Computed values

We ran DFT-HSE06 on monoclinic Si2As11 (P2/m, monoclinic) and found that its computed min. direct gap is 0.74 eV and its computed energy gap including spin-orbit interaction is 0.72 eV.